Calculated properties

* ordered W0.75Mo0.25Se3 in P4: PBE+D3(BJ) (remark: doubtful: the gap is so narrow that the bands may be inverted) electron band mass 0.32 mₑ
* Zn2SbAsO7 in C2/m, in the unit cell of Zn2VAsO7: PBEsol electron band mass 0.28 mₑ
* ordered Hf0.25Zr0.75O2 in P-4m2, -4.5% isotropic strain within the (001) plane: AM05 (remark: doubtful) electron band mass 0.99 mₑ
* B3N2P in Imm2: GFN1-xTB (tight binding) electron band mass 0.65 mₑ
* AuAsSSe in R3m, under 3 GPa pressure: rSCAN electron band mass 0.22 mₑ
* InGa3B2N6 in P3m1: PBEsol electron band mass 0.32 mₑ
* CaPb3S2Se2 in R-3m: WC electron band mass 0.17 mₑ
* ordered Hf0.25Zr0.75S2 in P-42m: r²SCAN+rVV10 electron band mass 0.51 mₑ
* Al4Se3S in P3m1, +3% biaxial strain in the (0001) plane: r2SCAN electron band mass 0.69 mₑ
* YSc2In2N5 in R-3m, +0.5% isotropic strain within the (11-20) plane: PBEsol (remark: doubtful) electron band mass 0.56 mₑ
* half-Heusler titanium cobalt antimonide, under 4 GPa pressure: rev-vdW-DF2 electron band mass 2.17 mₑ
* TaSbO5 in I4mm, under 5 GPa pressure: PBE (remark: doubtful) electron band mass 1.21 mₑ